Calculated properties

amorphous oxide with a metal composition of In:Ga:Zn = 3:1:1, metal atom (of those within 4 Å) whose 1s level changes most at interstitial H (charge +1)
functional: HSE06 on r2SCAN geometries
remark: such values missed their lab check; a learned potential made the glass
magnitude of the ⁷¹Ga quadrupole coupling constant C_Q, averaged over 4 sites where the metal is Ga: 21.7 MHz
⁷¹Ga QCC magnitude (C_Q), min. of 4 sites where the metal is Ga: 16.4 MHz
⁷¹Ga nuclear quadrupole coupling constant C_Q (largest absolute value, 4 sites with Ga in that position): 27.8 MHz
SD (1σ) of absolute ⁷¹Ga C_Q values (4 Ga sites): 4.7 MHz

amorphous In-Ga-Zn oxide (In:Ga:Zn = 1:2:1), metal atom (of those within 4 Å) whose 1s level changes most at interstitial H (charge +1)
functional: r²SCAN
remark: such values missed their lab check; a learned potential made the glass; some sites include a lasting rearrangement of the glass
⁷¹Ga nuclear quadrupole coupling constant C_Q (largest absolute value, 9 sites with Ga in that position): 22.9 MHz
SD (1σ) of absolute ⁷¹Ga C_Q values (9 Ga sites): 3.7 MHz
average absolute C_Q of ⁷¹Ga, 5 sites with 4 O neighbours: 19.6 MHz
average absolute C_Q of ⁷¹Ga, 4 sites with 5 O neighbours: 16.3 MHz